Compound, Symmetry, System, Theory, Remark, Result
KLi2As, #59, "neutral missing arsenic atom, As-rich", r2SCAN, -, unrelaxed formation energy 4.31 eV
SrNb8O14, #55, "neutral missing niobium atom, site 8i at 0.13 0.58 0.23, Nb-rich", r2SCAN, -, unrelaxed formation energy 6.20 eV; change of net moment 1 μB
ZnTa2(P2O7)3, #14, "neutral missing tantalum atom, Ta-rich", r2SCAN, -, unrelaxed formation energy 20.27 eV
SrNi2As2, #139, "neutral missing arsenic atom, As-rich", r2SCAN, -, unrelaxed formation energy 2.59 eV; change of net moment 0.0 μB
LaCu4P3, #129, "neutral missing lanthanum atom, La-rich", r2SCAN, -, unrelaxed formation energy 4.01 eV; change of net moment 0.0 μB
Y5Rh2In4, #55, "neutral missing rhodium atom, Rh-rich", r2SCAN, -, unrelaxed formation energy 1.76 eV; change of net moment 0.0 μB
Ba2Pt, R-3m, "neutral Pt vacancy, Pt-rich", r²SCAN+rVV10, -, unrelaxed formation energy 1.88 eV
La2MnRh3Ge4, #115, "neutral missing manganese atom, Mn-rich", r2SCAN, -, unrelaxed formation energy 1.63 eV; change of net moment 3.3 μB
KAlH4P4O14, P-1, "neutral H vacancy, site 2i at 0.31 1.0 0.62, H-rich", r²SCAN+rVV10, -, unrelaxed formation energy 3.24 eV; change of net moment 1 μB
Ag2MgGaF7 weberite, -, "neutral missing fluorine atom, site 8h at 0 0.09 0.28, F-rich", r2SCAN, -, unrelaxed formation energy 5.13 eV; change of net moment 1 μB
CdGaAsS, #160, "neutral missing sulfur atom, S-rich", r2SCAN, -, unrelaxed formation energy 3.68 eV; change of net moment 0.0 μB
Tl3USb3S8, R-3m, "neutral Tl vacancy, Tl-rich", r²SCAN+rVV10, "Another defect let the crystal relax to a form that is 4 meV per atom lower, so the crystal is unstable at 0 K", unrelaxed formation energy 1.10 eV; change of net moment 1 μB